Calculations on rubidium gallium hafnium oxide (RbGaHf2O6) in P4/mmm, no. 123 (under biaxial strain of +3% in the (110) plane) with PBEsol yield a calculated minimum direct energy gap of 1.789 eV.